| Formula | Symmetry | Theory | Result |
|---|---|---|---|
| NiPt2B | Pnma | r2SCAN meta-GGA | μ_0M 0.13 T; spin polarization at the Fermi level -45 % |
| monoclinic Cs4Pa3Ge4O17 | C2/m, no. 12 | r2SCAN meta-GGA | μ_0M 0.022 T; spin polarization at the Fermi level 100 % |
| cubic SrEuZrTiO6 | F-43m, no. 216 | r2SCAN meta-GGA | μ_0M 0.63 T; spin polarization at the Fermi level 89 % |
| rhombohedral YScBiTe | R3m, no. 160 | r2SCAN+rVV10 | μ_0M 0.073 T; spin polarization at the Fermi level 7 % |
| triclinic Co3TeO8 | P1, no. 1 | r2SCAN+U | μ_0M 0.10 T |
| orthorhombic Ti9Ta4Al11 | Cmmm, no. 65 | r2SCAN meta-GGA | μ_0M 0.067 T; spin polarization at the Fermi level 8 % |
| cubic AgNi5Se8 | F-43m, no. 216 | r2SCAN meta-GGA | μ_0M 0.057 T; spin polarization at the Fermi level 68 % |
| Y5Ni2Pd | I4/mcm | r2SCAN meta-GGA | μ_0M 0.038 T; spin polarization at the Fermi level 12 % |
| tetragonal Na2CaPuF8 | I-4m2, no. 119 | r2SCAN meta-GGA | μ_0M 0.29 T |
| cubic CuTi4Se8 | F-43m, no. 216 | r2SCAN meta-GGA | μ_0M 0.027 T; spin polarization at the Fermi level 53 % |
| triclinic LaO2 | P-1, no. 2 | r2SCAN meta-GGA | μ_0M 0.079 T |
| triclinic C18H28CoN14O2S2 | P-1, no. 2 | r2SCAN+rVV10 | μ_0M 0.056 T |
| C8H4Cl12CuN6 | P-1 | r2SCAN+rVV10 | μ_0M 0.022 T |
| triclinic V13Fe2 | P-1, no. 2 | r2SCAN meta-GGA | μ_0M 0.14 T; spin polarization at the Fermi level -20 % |
| hexagonal TaMnB4 | P6/mmm, no. 191 | r2SCAN meta-GGA | μ_0M 0.66 T; spin polarization at the Fermi level 4 % |
| Tl2HgUBr6 | P1 | r2SCAN+U | μ_0M 0.056 T |
| tetragonal La2CoNi3P4 | P-4m2, no. 115 | r2SCAN meta-GGA | μ_0M 0.12 T; spin polarization at the Fermi level 13 % |
| tetragonal Ni9PdSb2 | P4/mmm, no. 123 | r2SCAN meta-GGA | μ_0M 0.18 T; spin polarization at the Fermi level -63 % |
| K3LaF7 | Cm | r2SCAN meta-GGA | μ_0M 0.056 T; spin polarization at the Fermi level -100 % |
| Mn3OF5 | P1 | r2SCAN+U | μ_0M 0.94 T; spin polarization at the Fermi level 100 % |
| trigonal Ce2NpO6 | P-3m1, no. 164 | r2SCAN meta-GGA | μ_0M 0.29 T |
| rhombohedral SrMoF6 | R-3, no. 148 | r2SCAN+U | μ_0M 0.17 T |
| orthorhombic Y3Sc | Pmmn, no. 59 | r2SCAN meta-GGA | μ_0M 0.25 T; spin polarization at the Fermi level -5 % |
| rhombohedral Pb2EuSbO6 | R-3, no. 148 | r2SCAN meta-GGA | μ_0M 0.47 T |